DFT results

gaseous MoEtCl4, name: tetrachloro(ethyl)molybdenum by binary-encounter-Bethe (BEB) theory on Hartree-Fock orbitals with an ωB97M-V threshold (remark: not checked against measurements; Hartree-Fock's electronic state may differ from DFT's) → total cross section for ionization by electron impact at 10 eV 0.167 Å², total cross section for ionization by electron impact at 12 eV 0.514 Å², total cross section for ionization by electron impact at 15 eV 2.51 Å², total cross section for ionization by electron impact at 20 eV 7.50 Å², total cross section for ionization by electron impact at 30 eV 14.5 Å², total cross section for ionization by electron impact at 50 eV 20.2 Å²